{"compound": "BiSnSbTe4", "system": "2D sheet, +3% in-plane biaxial strain", "method": "DFT-r2SCAN", "remark": "doubtful", "electron affinity [eV]": 4.74}
{"compound": "W3MoSe8", "system": "2D sheet", "method": "DFT-PBE", "electron affinity [eV]": 3.66}
{"compound": "SnGeSc4Se4Te4", "system": "2D sheet", "method": "DFT-PBE", "remark": "doubtful", "electron affinity [eV]": 4.75}
{"compound": "MoWS4", "system": "2D sheet, in-plane uniaxial ε = +0.75%, ⊥ shortest lattice translation", "method": "DFT-PBE", "electron affinity [eV]": 4.18}